Rb₂PdF₆ in Fm3̄m, (111) surface, 4.9 Å film by DFT-HSE06 => ionization energy 8.52 eV
WSe2, Ta substituting for W in a sheet, 1 in 12 by DFT (LDA) (remark: doubtful) => work function 5.54 eV
Ag₃Al in P6̄m2, (112̄0) surface, 5.8 Å film by AM05 (remark: doubtful: it includes the strain energy of another functional's geometry) => surface energy 1.28 J/m2
Si₁₁C in P3m1, As at the Si position (site 4 of 11), 9.09% As by DFT-r2SCAN => density of states within about 0.4 eV of the Fermi level 0.264 states/eV per atom
RhPt in I4₁/amd, (110) surface, 9.5 Å film by DFT-PBEsol => calculated band gap 0.00 eV
Ca₂MnBr₆ in C2/m, sheet, 1 layer by PBEsol+SOC => ionization energy 6.27 eV
Cu₄TeSeS₂ in P1 by WC => density of states within about 0.4 eV of the Fermi level 0.239 states/eV per atom
Sr₂SnO₄ in Cmce, In at the Sn position, 1 in 4 by MACE-MPA-0 (machine-learned potential) => substitution energy 1.61 eV
Fe₂Ir₃ in R3̄m, (101̄1) surface, 4.6 Å film by DFT-PBEsol => density of states within about 0.2 eV of the Fermi level 1.354 states/eV per atom, spin polarisation near the Fermi level -11.84 %, largest spin moment on one atom 2.665 μB
PtZn₇Ag in Fmm2 by DFT-PBEsol => volume 14.2 Å³/atom
Al₃B₂N₄P in Imm2 by TM (remark: doubtful: it includes the strain energy of another functional's geometry) => formation energy -0.82 eV/atom
KLi₂Sb in Pmmn, (010) surface, 14.0 Å film by DFT-HSE06 => electron affinity 1.77 eV
Cs3IrF6 in C2/m, (010) surface, 6.4 Å film by SevenNet-l3i5 (machine-learned potential) => surface energy 0.20 J/m2
FeIr₃Ga₂ in P4/mmm, (101) surface, 11.4 Å film by PBEsol+DMFT => largest lasting moment of a d shell in the paramagnet 2.824 μB, largest instantaneous moment of a d shell 2.989 μB
NaMnBi in P4/nmm, As at the Bi position, 1 in 8 by DFT-HSE06 (remark: doubtful: it includes the strain energy of another functional's geometry) => substitution energy -0.58 eV
Zn₂Sn₂GeO₈ in C2/m by DFT-PBEsol => bulk modulus 52 GPa
LaFeO₃ in Pnma, Br at the O position (5-fold site), 1 in 24 by DFT-HSE06 => largest spin moment on one atom 4.085 μB
LaInO in P4/nmm, (100) surface, 6.1 Å film by DFT-HSE06 => calculated band gap 0.00 eV
Sc4SbTe4 in C2/m, neutral Te vacancy (4-fold site), 27-atom cell by M06-SX => density of states within about 0.4 eV of the Fermi level 0.315 states/eV per atom
WCo in P6₃/mmc, (101̄0) surface, 12.4 Å film by DFT-HSE06 => density of states within about 0.2 eV of the Fermi level 0.456 states/eV per atom
Y3NiIn3Sn2 in P-62m, (10-10) surface, 13.0 Å film by vdW-DF2 (remark: doubtful: it includes the strain energy of another functional's geometry) => surface energy 0.52 J/m2
Na₂IrO₄ in C2/m by MACE-MPA-0 (machine-learned potential) => bulk modulus 63 GPa
Ca3Ga2Ge2 in Immm by HSEsol => density of states within about 0.4 eV of the Fermi level 0.219 states/eV per atom
Cs4Cu2SbBi in Amm2, Zn substituting for Cu, 25% Zn by DFT-r2SCAN => lattice constant a 6.818 Å, lattice constant b 11.90 Å, lattice constant c 8.288 Å, mean distance from the doped site to its 2 nearest neighbours 2.556 Å, change in volume per atom 1.115 %